{"compound": "InPdMg₃", "space_group": "C2/m", "system": "(110) surface plane, 8.3 Å slab", "method": "DFT (PBEsol)", "remark": "doubtful", "electronic DOS in a window of about ±0.2 eV centered on the Fermi energy [states/eV per atom]": 0.362}
{"compound": "Y3AgAl3Ge2", "space_group": "P31m", "system": "neutral Y vacancy, 27-atom cell", "method": "optPBE-vdW", "electronic DOS in a window of about ±0.4 eV centered on the Fermi energy [states/eV per atom]": 0.428}
{"compound": "W₂VSi₆", "space_group": "Immm", "system": "(010) surface plane, 11.7 Å slab", "method": "r2SCAN+rVV10", "remark": "doubtful: it includes the strain energy of another functional's geometry", "E_surf [J/m²]": 2.84}
{"compound": "α-Fe₂O₃", "system": "(112̄0) surface plane, 4.7 Å slab", "expt.": "Fe2O3 (haematite, R-3c): mean surface energy = 1.357 J/m² (surface free energy in vacuo)", "method": "HSE06 hybrid DFT", "remark": "doubtful: it includes the strain energy of another functional's geometry", "E_surf [J/m²]": 2.03}